First-principles data

clean W(110), reaction [C2H3O2]* + HfCpCl3 → Cl* + [C2H3O2]Hf(C5H5)Cl2* (HfCpCl3 = trichloro(cyclopentadienyl)hafnium) at a full inhibitor layer of acetic acid (bound by AcOH → C2H3O2* + ½ H2; 7.4 per nm²), 1.48 nm² cell, gas at 10 Pa; transition-state theory on r2SCAN+rVV10 (remark: not checked against measurements; from a constrained structure, not a true saddle; the final products' energy is unknown; with estimated vibrations); log10 of the net rate per site in s⁻¹, ignoring competing reactions (150 °C) -49.4; log10 of the net rate per site in s⁻¹, ignoring competing reactions (250 °C) -40.3; log10 of the net rate per site in s⁻¹, ignoring competing reactions (350 °C) -34.1
a-Si3N4 slab terminated by NH2 (4.3 nm⁻²) and NH (4.3 nm⁻²), reaction N-H* + HfCp(NMe2)3 → N-Hf(C5H5)(NMe2)2* + HNMe2 (HfCp(NMe2)3 = (cyclopentadienyl)tris(dimethylamido)hafnium) at a full inhibitor layer of 2,2,6,6-tetramethyl-3,5-heptanedione (enol) (bound by Hthd + NH2* → C11H19O2* + NH3; 1.7 per nm²), less one molecule per cell,, 1.16 nm² cell, gas at 10 Pa; transition-state theory on ωB97M-V//r2SCAN+rVV10 (remark: not checked against measurements; its edge-sharing tetrahedra may be unusually reactive; one patch of a glass that a learned potential made; the reference layer relaxed to a lower form; the slab has a lower form; with estimated vibrations); log10 of the net rate per site in s⁻¹, ignoring competing reactions (150 °C) -3.9; log10 of the net rate per site in s⁻¹, ignoring competing reactions (250 °C) -4.1; log10 of the net rate per site in s⁻¹, ignoring competing reactions (350 °C) -4.2
methyl-functionalized amorphous SiO2 (model of SiOCH) with 2.8 Si-CH3/nm² and 1.4 OH/nm², reaction O-[C3H9Si]* + AlEt3 → O-AlEt2* + [C3H9Si]Et (AlEt3 = triethylaluminium) at a full inhibitor layer of (dimethylamino)trimethylsilane (bound by SiMe3(NMe2) + H* → SiC3H9* + C2H7N; 0.7 per nm²), 1.45 nm² cell, gas at 10 Pa; transition-state theory on rev-vdW-DF2//r2SCAN+rVV10 (remark: not checked against measurements; one patch of a glass that a learned potential made; the slab may have a lower form; with estimated vibrations); log10 of the net rate per site in s⁻¹, ignoring competing reactions (150 °C) -16.3; log10 of the net rate per site in s⁻¹, ignoring competing reactions (250 °C) -14.0; log10 of the net rate per site in s⁻¹, ignoring competing reactions (350 °C) -12.5
clean TiN(100) surface, reaction Si(nPr)(OMe)3 → C6H15O3Si* + H* (by C-H scission, with the H going to the surface's N; Si(nPr)(OMe)3 = trimethoxy(propyl)silane), 1.16 nm² cell, gas at 10 Pa; transition-state theory on r2SCAN+rVV10 (remark: this method missed its lab check on sticking probabilities; crowded by its periodic images; the product can fall back, so it assumes a further step that takes 1 s; with estimated vibrations); log10 of the net rate per site in s⁻¹, ignoring competing reactions (150 °C) -12.5; log10 of the net rate per site in s⁻¹, ignoring competing reactions (250 °C) -9.8; log10 of the net rate per site in s⁻¹, ignoring competing reactions (350 °C) -8.3; log10 of the net rate per site in s⁻¹, ignoring competing reactions (450 °C) -9.3
clean Ru(0001), reaction [C4H10O3P]H* + HfCp(NMe2)3 → [C4H10O3P]Hf(C5H5)(NMe2)2* + HNMe2 (HfCp(NMe2)3 = (cyclopentadienyl)tris(dimethylamido)hafnium) at a full inhibitor layer of butylphosphonic acid (bound by BuPO3H2 → PC4H10O3* + ½ H2; 5.7 per nm²), 1.57 nm² cell, gas at 10 Pa; transition-state theory on rev-vdW-DF2//r2SCAN+rVV10 (remark: not checked against measurements; from a constrained structure, not a true saddle; its electronic state is in doubt; the final products' energy is unknown; the reference layer relaxed to a lower form; with estimated vibrations); log10 of the net rate per site in s⁻¹, ignoring competing reactions (150 °C) -76.3; log10 of the net rate per site in s⁻¹, ignoring competing reactions (250 °C) -63.0; log10 of the net rate per site in s⁻¹, ignoring competing reactions (350 °C) -54.0
amorphous Al2O3 with 7.2 OH per nm², reaction Mo(MeCp)(CO)2(NO) → Mo(MeCp)(CO)(NO)* + CO (Mo(MeCp)(CO)2(NO) = dicarbonyl(methylcyclopentadienyl)(nitrosyl)molybdenum) at a full inhibitor layer of bis(dimethylamino)dimethylsilane (bound by SiMe2(NMe2)2 + H* → SiC4H12N* + C2H7N; 1.8 per nm²), 1.11 nm² cell, gas at 10 Pa; transition-state theory on r2SCAN+rVV10 (remark: not checked against measurements; an unconfirmed saddle; one patch of a glass that a learned potential made; the slab has a lower form; with estimated vibrations); log10 of the net rate per site in s⁻¹, ignoring competing reactions (150 °C) -19.6; log10 of the net rate per site in s⁻¹, ignoring competing reactions (250 °C) -16.3; log10 of the net rate per site in s⁻¹, ignoring competing reactions (350 °C) -14.1
bare Cu(111), reaction Ru(tmm)(CO)3 → Ru(tmm)(CO)2* + CO* (Ru(tmm)(CO)3 = tricarbonyl(trimethylenemethane)ruthenium) at a full inhibitor layer of pyridine (bound by pyridine → C5H4N* + ½ H2; 4.7 per nm²), less one molecule per cell,, 1.48 nm² cell, gas at 10 Pa; transition-state theory on rev-vdW-DF2//r2SCAN+rVV10 (remark: not checked against measurements; an unconfirmed saddle; the inhibitors move aside, over an unknown barrier; the product can fall back, so it assumes a further step that takes 1 s; with estimated vibrations); log10 of the net rate per site in s⁻¹, ignoring competing reactions (150 °C) -29.4; log10 of the net rate per site in s⁻¹, ignoring competing reactions (250 °C) -26.3; log10 of the net rate per site in s⁻¹, ignoring competing reactions (350 °C) -24.2
a-HfO2 with an OH site density of 6.7 sites/nm², reaction O-H* + HfCp(NMe2)3 → O-Hf(C5H5)(NMe2)2* + HNMe2 (HfCp(NMe2)3 = (cyclopentadienyl)tris(dimethylamido)hafnium) at a full inhibitor layer of 1,3-dimethylimidazol-2-ylidene (bound by IMe + H* → C5H9N2*; 0.8 per nm²), 1.19 nm² cell, gas at 10 Pa; transition-state theory on r2SCAN+rVV10 (remark: not checked against measurements; from a constrained structure, not a true saddle; one patch of a glass that a learned potential made; the rate leaves out the wait in a deeper state, so may be far too fast; the top may be a constrained point on the way into the layer; with estimated vibrations); log10 of the net rate per site in s⁻¹, ignoring competing reactions (150 °C) 3.7; log10 of the net rate per site in s⁻¹, ignoring competing reactions (250 °C) 1.7; log10 of the net rate per site in s⁻¹, ignoring competing reactions (350 °C) 0.3
a-TiO2 with an OH site density of 4.1 sites/nm², reaction C4H12NOSi* + H2 → C4H13NOSi + H* at a full inhibitor layer of bis(dimethylamino)dimethylsilane (bound by SiMe2(NMe2)2 + H* → SiC4H12N* + C2H7N; 2.0 per nm²), 1.46 nm² cell, gas at 10 Pa; transition-state theory on rev-vdW-DF2//r2SCAN+rVV10 (remark: r2SCAN+rVV10 missed its lab check on layers' densities and losses; one patch of a glass that a learned potential made; the loss may only thin the layer); log10 of the net rate per site in s⁻¹, ignoring competing reactions (150 °C) -19.5; log10 of the net rate per site in s⁻¹, ignoring competing reactions (250 °C) -14.2; log10 of the net rate per site in s⁻¹, ignoring competing reactions (350 °C) -11.2; log10 of the net rate per site in s⁻¹, ignoring competing reactions (450 °C) -9.2
hydroxylated monoclinic ZrO2(-111), with 4.5 bridging OH per nm², reaction C6H11O* + H* → C6H12O at a full inhibitor layer of 3-hexyne (bound by hexyne + H* → C6H11*; 3.0 per nm²), 1.33 nm² cell; transition-state theory on HSE06-D3(BJ)//r2SCAN+rVV10 (remark: r2SCAN+rVV10 missed its lab check on layers' densities and losses; the loss may only thin the layer); log10 of the net rate per site in s⁻¹, ignoring competing reactions (150 °C) -7.6; log10 of the net rate per site in s⁻¹, ignoring competing reactions (250 °C) -2.5; log10 of the net rate per site in s⁻¹, ignoring competing reactions (350 °C) 1.0; log10 of the net rate per site in s⁻¹, ignoring competing reactions (450 °C) 3.4
clean Mo(110), reaction Mo(MeCp)(CO)2(NO) → O* + C8H7MoNO2* (Mo(MeCp)(CO)2(NO) = dicarbonyl(methylcyclopentadienyl)(nitrosyl)molybdenum) at a full inhibitor layer of acetic acid (bound by AcOH → C2H3O* + O* + ½ H2; 3.9 per nm²), less one molecule per cell,, 1.54 nm² cell, gas at 10 Pa; transition-state theory on optB88-vdW//r2SCAN+rVV10 (remark: not checked against measurements; an unconfirmed saddle; with estimated vibrations); log10 of the net rate per site in s⁻¹, ignoring competing reactions (150 °C) 4.2; log10 of the net rate per site in s⁻¹, ignoring competing reactions (250 °C) 4.2; log10 of the net rate per site in s⁻¹, ignoring competing reactions (350 °C) 4.1
NH2/H-terminated Si(100)-(2×1) (one of each per dimer, all NH2 on the same side of the dimer row), reaction BuSH → SBu* + H* (by S-H scission, opening one of the surface's Si-Si bonds; BuSH = butanethiol), 1.18 nm² cell, gas at 10 Pa; transition-state theory on HSE06-D3(BJ)//r2SCAN+rVV10 (remark: r2SCAN+rVV10 missed its lab check on sticking probabilities; with estimated vibrations); log10 of the net rate per site in s⁻¹, ignoring competing reactions (150 °C) -15.0; log10 of the net rate per site in s⁻¹, ignoring competing reactions (250 °C) -12.6; log10 of the net rate per site in s⁻¹, ignoring competing reactions (350 °C) -10.9; log10 of the net rate per site in s⁻¹, ignoring competing reactions (450 °C) -9.9